GeCrTe3 (R-3), sheet, 1 layer / r2SCAN meta-GGA / theoretical band gap 0.51 eV; vs observed: bulk GeCrTe3 (R-3): band gap = 0.6 eV (indirect, approximate)
Bi₂Sb₄Se₃Te₆ (C2/m), ultrathin sheet, 1L nanosheet / HSE06@PBE / theoretical band gap 1.15 eV